First-principles data

We ran optB88-vdW on triclinic Ta2MoWS8 (tantalum molybdenum tungsten sulfide) (space group P1) (remark: doubtful: it includes the strain energy of another functional's geometry) and found that its energy of mixing from TaWS4 and TaMoS4 in the Cm structure is -1.008 meV/atom.